Simulation summary

Crystal	Space group	Theory	net spin moment [μB/atom]
HgMn2Y	R3m	BEEF-vdW	1.21